First-principles data

BN (F-43m), Mg on B's site next to a vacancy of N, charge -1, spin 1/2, about Cs symmetry, nucleus: Mg with 3 N at 1.93 to 1.95 Å, part of the defect, 2.28 Å from the atom with the most spin by hybrid DFT (HSE06) → quadrupole coupling eQVzz/h of ²⁵Mg -12.5 MHz, field-gradient asymmetry η 0.80, net spin on the atom (in its Voronoi cell) 0.083 electrons, net p spin on the atom (in its PAW sphere) 0.016 electrons, net d spin on the atom (in its PAW sphere) 0.015 electrons
wurtzite GaN (P63mc), Ca_Ga-Fe_Ga, charge +1, spin 5/2, about Cs symmetry, nucleus: Ga with 4 N at 1.93 to 1.96 Å, 3.21 Å from the atom with the most spin, mean of 2 alike by r2SCAN on HSE06 geometries (remark: the ground state is unsure; the isotropic part lacks core polarization; in a test radical the isotropic part was over 25% off the all-electron value) → isotropic ⁶⁹Ga hyperfine coupling a 8.62 MHz, axial ⁶⁹Ga hyperfine coupling b (A∥ = a + 2b) 1.27 MHz
Zn/W co-substituted Hf0.5Zr0.5O2 (monoclinic, P21/c) with cation fractions of 3.12% and 3.12%, respectively, stress-free, Hf15Zr15ZnWO64 SQS supercell, one configuration by hybrid DFT (HSE06) (remark: not checked against measurements) → calculated band gap (counting any defect levels) 3.8 eV
reaction TaI5* + H* → TaI4* + HI* on Al-terminated Al3Ta(110) precovered with 17.2 H per nm², in-plane cell area 1.4 nm² by harmonic transition-state theory on rev-vdW-DF2 (remark: this method missed its lab check on clean surfaces' barriers; the surface itself rearranges; it may split as it lands; the barrier may be too high, as the path starts above the reactants' lowest state; the layer rearranges into a higher form than its reference, and a lower one may exist; the search may have missed a lower arrangement of the layer; may include a further rebuilding of the surface; the path's real top is probably higher; only an estimate, as no saddle converged; may be too fast, as any rise to the separated fragments isn't counted) → log10 of the forward rate constant in s⁻¹ (200 °C, per site at unit coverages) -19.0, log10 of the forward rate constant in s⁻¹ (300 °C, per site at unit coverages) -13.3, log10 of the forward rate constant in s⁻¹ (400 °C, per site at unit coverages) -9.4